We ran PET-MAD-S 1.6 (machine-learned potential) on Nb4Mn (I4/m) (+1% biaxial strain in the (001) plane) and found that its minimum optical phonon frequency ω_min at the Γ point (imaginary modes negative) is 136.6 cm-1.

When rhombohedral Zn3CaSeTe3 (R3m, #160) (-0.8% biaxial strain in the (0001) plane) is calculated with DFT (PBEsol), the minimum optical phonon frequency ω_min at the Γ point (imaginary modes negative) is 16.63 cm-1, the average high-frequency dielectric constant is 7.499 and the directionally averaged long-wavelength refractive index is 2.738.

We ran SevenNet-l3i5 (machine-learned potential) on Ni8Sn (I4/mmm) (+3% biaxial strain in the (001) plane, other dimensions held) and found that its minimum optical phonon frequency ω_min at the Γ point (imaginary modes negative) is 99.01 cm-1.

We ran r2SCAN meta-GGA on Ba2SeS2 (C2/m) and found that its minimum optical phonon frequency ω_min at the Γ point (imaginary modes negative) is 21.02 cm-1, its average high-frequency dielectric constant is 5.570 and its directionally averaged long-wavelength refractive index is 2.360.